Q: What does HSE06 ΔSCF on r²SCAN+rVV10 geometries give for a Hf atom (in Br2HHfO; bonded to O and 2 Br, and to 3 O of the surface) of the adsorbed product of the step O-HfBr3* + H2O → O-HfBr2(OH)* + HBr (earlier: HfBr4 binds at O-H and loses Br as HBr) on hydroxylated monoclinic HfO2(-111), with 2.3 terminal OH and 2.3 bridging OH per nm² (coverage 0.76 per nm²) (remark: its lab check passed, but had no case like this; the product may have lower forms; less sure for a transition metal in a compound)?
A: The ΔBE(Hf 4f7/2) vs. the substrate peak is 0.42 eV.